Al2Zr2Ti2Se4S7 in P-3m1; vdW-DF3-opt2; crystal density: 4.01 g/cm³; E_hull (compound itself excluded from the hull): 20 meV atom⁻¹; density of states at the Fermi level: 0.09 per eV per atom
MgCdBe₂S₄ in #20; r²SCAN; crystal density: 3.04 g/cm³; E_hull (compound itself excluded from the hull): 86 meV atom⁻¹; cohesive energy of the solid: 3.92 eV per atom
AgMgBeAlTe4 in I-4; r2SCAN+rVV10; crystal density: 4.90 g/cm³; E_hull (compound itself excluded from the hull): 16 meV atom⁻¹; cohesive energy of the solid: 3.38 eV per atom
Sc37Si30S7 in Immm; r²SCAN; crystal density: 3.37 g/cm³; E_hull (compound itself excluded from the hull): 10 meV atom⁻¹; cohesive energy of the solid: 5.28 eV per atom; density of states at the Fermi level: 0.41 per eV per atom